DFT results

Within GGA-PBE, β-germanium nitride is found to have an effective mass of electrons of 0.23 m_e. Within GGA-PBE, Zr3Si3N8 (R3) is found to have an effective mass of electrons of 0.97 m_e. Cd3ZnTe2Se2 (Cmm2) (-0.75% [010] uniaxial strain) was studied in LDA, where its effective mass of electrons equals 0.05 m_e. Within optB88-vdW, HfZr2S6 (P-3m1) is found to have an effective mass of electrons of 0.65 m_e. tetragonal BaTiO3 (P4mm) (+3% biaxial strain in the (100) plane, other dimensions held) was studied in GGA-PBEsol, where its effective mass of electrons equals 0.65 m_e. In the lab, unstrained BaTiO3 (P4mm) shows an electron mass of 6.5 m_e. Within GGA-PBEsol, NaGeNO (Pca21) (+1.5% shear deformation between [001] and [010]) is found to have an effective mass of electrons of 0.33 m_e. Within LDA, K5SeCl3 (P-62m) is found to have an effective mass of electrons of 0.45 m_e. Within LAK, InSc2AlO6 (R3) is found to have an effective mass of electrons of 0.52 m_e. HfZr3O8 (Pmmm) (6 GPa) was studied in optB88-vdW, where its effective mass of electrons equals 0.81 m_e. Within AM05, pyrochlore lead pyrotantalate is found to have an effective mass of electrons of 0.99 m_e. BN (boron nitride) (P-6m2) was studied in LDA, where its effective mass of electrons equals 0.81 m_e. Within r²SCAN, KSrCO3F (P-6m2) (+1.5% [0001] uniaxial strain) is found to have an effective mass of electrons of 0.61 m_e. NaLiSO (P3m1) was studied in AM05, where its effective mass of electrons equals 0.58 m_e. Al4PAsSb2 (Cm) (+1% biaxial strain in the (100) plane) was studied in GGA-PBEsol, where its effective mass of electrons equals 0.12 m_e. GaAlN2 (Pmc21) (uniaxial ε_[010] = -3%, ε⊥ = 0) was studied in GGA-PBE, where its effective mass of electrons equals 0.25 m_e. HgMg3S2Te2 (P3m1) was studied in GGA-PBEsol, where its effective mass of electrons equals 0.12 m_e.